Crystal  Space group  System  Method  Remark  Result
alpha-quartz silicon(IV) oxide  -  vacancy-S pair (Va_Si–S_O), charge 0, C1 symmetry, local vibrational mode: the highest of 2, mostly of atoms other than the defect's S, in a phonon gap  RPBE at r²SCAN's lattice  its lab check passed, but had no case like this; the defect's name may not fit its relaxed structure  harmonic vibrational frequency 927 cm-1
amorphous-phase InGaZnO4  -  O atom (bonded to 2 In and 2 Ga; 3.07 Å from the defect) at interstitial H (charge +1; as a hydroxyl; nearest metals Ga at 2.5 Å, Ga at 2.5 Å, In at 2.8 Å, In at 2.8 Å and Ga at 3.2 Å)  DFT (r2SCAN)  not checked against measurements; a learned potential made the glass; includes a lasting rearrangement of the glass; without the cell's charged background, about 0.2 eV higher per unit of positive charge; with the core hole its sign may differ  initial-state O 1s binding energy relative to the average for oxygen in the defect-free film 0.63 eV; O 1s binding energy shift in the initial-state approximation, relative to the same atom without the defect 0.03 eV
reactant complex of the gas-phase oxidative addition Rh(acac) + HF → RhH(acac)F  -  triplet; acac: acetylacetonate  ωB97M-V//ωB97X-D3(BJ)  not checked against measurements; a ground state's spin is unsure  enthalpy change from the free reactants at 298 K -48.1 kJ mol⁻¹
CuAu-I ordered GaInAs2  P-4m2  vacancy-Be pair (Va_As–Be_Ga), In and Ga in alternate (001) planes (the real alloy is mostly random), charge +2, Cs symmetry, local vibrational mode: the 3rd highest of 3  DFT (r2SCAN)  -  harmonic vibrational frequency 304 cm-1; harmonic mode frequency ω (64-site supercell, Brillouin zone sampled at one point) 309 cm-1
Hf0.5Zr0.5O2:Ge,Ce (6.25 and 6.25 cat%, respectively) in the monoclinic P21/c phase  -  stress-free, one quasi-random Hf14Zr14Ge2Ce2O64 cell  DFT (r2SCAN)  not checked against measurements  short lattice constant of the pseudocubic cell 5.147 Å; middle pseudocubic lattice parameter 5.149 Å; largest of the three pseudocubic cell lengths 5.393 Å
loss of one H atom from adsorbed C2H2 to the surface, forming CHC* and H*, on Al-terminated Ni2Al3(10-11)  -  -  r²SCAN+rVV10//rev-vdW-DF2  not checked against measurements  reaction energy E_rxn, non-interacting separate adsorbates 0.63 eV
h-boron nitride  P63/mmc  H-C pair (H_i–C_N), at the measured lattice, charge 0, atom: B with 2 N at 1.44 Å and 1 C at 1.52 Å, 1.5 Å from the defect  HSE06 ΔSCF on r²SCAN geometries  such values missed their lab check, which had only other elements  B 1s core-level binding energy shift from the defect-free crystal -0.77 eV
beta-Ga2O3  C2/m  Fe on Ga's site next to Li on Ga's site, charge 0, spin 5/2, on the Ga site with 4 O at a mean 1.84 Å and the Ga site with 6 O at a mean 2.00 Å, about C1 symmetry, nucleus: O with 2 Ga at 1.83 to 1.98 Å and 1 Fe at 1.94 Å, 1.94 Å from the atom with the most spin  hybrid DFT (HSE06)  -  ¹⁷O A-tensor eigenvalue of smallest magnitude -10.0 MHz; ¹⁷O A-tensor eigenvalue of intermediate magnitude -12.0 MHz; oxygen-17 hyperfine interaction tensor eigenvalue farthest from zero -16.6 MHz; core-polarisation term of the isotropic ¹⁷O HFCC 3.08 MHz
Si2H6 adsorbed on the PF3-precovered (4.3 nm⁻²), Co/Si-terminated CoSi(100) surface  -  1.17 nm² cell  rev-vdW-DF2  -  q_Bader(ads) 0.11 e; work function change upon adsorption, ΔΦ -0.15 eV; highest harmonic vibrational frequency of the adsorbate 2188 cm-1
AbC/CbA-stacked SnSSe over SnS2 (S, Sn and Se planes from the bottom up)  -  sites lettered from the bottom, anions in capitals, strained to a common lattice  rev-vdW-DF2  not checked against measurements; sensitive to the choice of valence shells  total energy relative to the AbC AcB stacking 85.40 meV per unit cell; van der Waals gap (distance between facing atomic planes) 3.707 Å
(0001) surface of β-Si3N4 bearing 6.0 NH2 and 6.0 NH per square nanometer  -  band of the C-C stretch of CH bonded to two C (mixed with the Si-C stretch of C bonded to two C and Si; bend of CH bonded to two C; the 3rd highest in wavenumber of 3 such; one mode per cell) at the reacting site after the step N-H* + SiPh(OMe)3 → N-SiPh(OMe)2* + MeOH, 1.5 nm² cell  DFT (PBEsol)  not checked against measurements; the product may have lower forms  IIR per cell (E ⊥ surface) 7.7 km/mol
short-circuited TiN(111)/Hf0.5Zr0.5O2(001)/TiN(111) capacitor with a polar Pca2_1 film and Ti-terminated electrodes  -  8 cation planes thick, ordered alloy, rock-salt TiN strained to fit the film, abrupt single-domain model, polarization counted from cubic fluorite, with V in place of all the outermost cations and 1/2 O added for each outermost cation at its top interface, polarized away from the top interface  RPBE on r²SCAN+rVV10 geometries  not checked against measurements; some inner layers became distorted; sensitive to spin; the reference film became distorted at an interface  ΔΦBn (top interface, vs. stoichiometric interface) 1.15 eV
rhombohedral lanthanum aluminium oxide  -  Sr-Hf pair (Sr_La–Hf_Al), in its lowest form at each charge  DFT (r2SCAN)  rough, as the host's stress is far from linear; not checked against measurements  relaxation volume ΔV_rel of the 0 charge state 15.2 Å^3; strain derivative of the formation energy in charge state 0 under tensile biaxial strain in the (001) plane -301 meV/%; rate of change of the formation energy with uniaxial-stress tensile strain along [100], q = 0, lowest value over orientations -74 meV/%; rate of change of the formation energy with uniaxial-stress tensile strain along [100], q = 0, highest value over orientations -60 meV/%
wurtzite gallium mononitride  P63mc  Mo interstitial (Mo_i), in the lowest form on its migration path  hybrid DFT (HSE06)  not checked against measurements  Ω_rel for q = +3 with EF at the valence-band maximum 18.9 Å^3; charge-state +3 relaxation volume, Fermi level pinned to the conduction band edge 37.2 Å^3
monoclinic HfO2:S (P21/c, S on 3.12% of anion sites)  -  stress-free, Hf32O62S2 cell  DFT (PBEsol)  -  mean static k value at fixed strain 19.4; lowest principal static κ at fixed strain 16.0; intermediate principal value of the clamped static dielectric tensor 20.1; maximum principal value of the clamped static dielectric tensor (constant strain) 22.1
vitreous HfSiO4  -  reaction Si-O + NH3 → Si-NH2 + H-O of one molecule with one Si-O bond, at one 1.62 Å bond picked as typical, with the attacked Si bonded to 4 O, and the leaving O to 2 Si at an angle of 133° to the bond  r²SCAN on r²SCAN+rVV10 geometries  the same calculation in r2SCAN+rVV10 missed its lab check on reaction energies; a learned potential made the glass; other bonds change too; the search is unsure in glasses with a metal; the search may have missed a lower form  energy change on reaction, starting from the free gas and the gas-free glass (negative when favoured) -0.29 eV